Calculated properties

| Crystal | Symmetry | Case | Method | Result |
|---|---|---|---|---|
| Nb2Mo3Ru3 | Cmmm | - | r2SCAN | average DOS within approximately ±0.2 eV of the Fermi level 0.891 states/eV per atom |
| chromium(III) phosphide | Cmcm | - | LDA (VWN) | average DOS within approximately ±0.2 eV of the Fermi level 0.960 states/eV per atom; Fermi-surface average of v_F 2.419 10⁵ m/s |
| Sc3O | P6322 | under biaxial strain of +1.5% in the (0001) plane, other dimensions fixed | r2SCAN | average DOS within approximately ±0.2 eV of the Fermi level 1.256 states/eV per atom; strain energy 4.987 meV per atom; mean biaxial stress (tension positive) 3.045 GPa |
| SnPt2S2Se4 | P3m1 | - | OFR2 | average DOS within approximately ±0.2 eV of the Fermi level 0.095 states/eV per atom |
| ZnAsP | R3m | - | PBEsol | average DOS within approximately ±0.2 eV of the Fermi level 0.309 states/eV per atom; Fermi-surface average of v_F 9.962 10⁵ m/s |
| Ca2PdIr3Ge2P2 | C2 | - | M11-L | average DOS within approximately ±0.2 eV of the Fermi level 0.425 states/eV per atom |
| Pt5CuP | P4/mmm | - | r2SCAN | average DOS within approximately ±0.2 eV of the Fermi level 0.735 states/eV per atom; arithmetic mean of the Voigt and Reuss shear moduli 71.65 GPa; VRH-averaged elastic modulus E 195.2 GPa; C11 314.6 GPa; C12 226.6 GPa; C13 181.4 GPa |
| Zr2CoSi2 | C2/m | +0.75% uniaxial strain along [001] | r2SCAN | average DOS within approximately ±0.2 eV of the Fermi level 0.671 states/eV per atom; strain energy 0.680 meV per atom; σ (uniaxial, tension positive) 1.871 GPa |
| SrRu2Sn2 | I4/mmm | - | LDA | average DOS within approximately ±0.2 eV of the Fermi level 0.566 states/eV per atom |
| rock-salt HgSe | Fm-3m | - | vdW-DF3-opt1 | average DOS within approximately ±0.2 eV of the Fermi level 0.536 states/eV per atom; Fermi-surface average of v_F 6.757 10⁵ m/s; relative total energy (P63/mmc phase taken as zero) -48.85 meV per atom |
| Ag2TcFCl5 | I4mm | - | PBEsol | average DOS within approximately ±0.2 eV of the Fermi level 0.917 states/eV per atom |
| Sc2BiSe | R3m | - | HSE06 | average DOS within approximately ±0.2 eV of the Fermi level 0.439 states/eV per atom; Fermi-surface average of v_F 4.486 10⁵ m/s |